First-principles data

At the r2SCAN+rVV10 level, MnPdTe6 [R-3] shows a magnetic moment per atom of 0.3 μB per atom.
At the DFT (r2SCAN) level, Pd6CuAs [#139] shows a magnitude of the As quadrupole coupling constant of 17.2 MHz and a maximum arsenic nuclear quadrupole resonance (NQR) frequency of 8.59 MHz.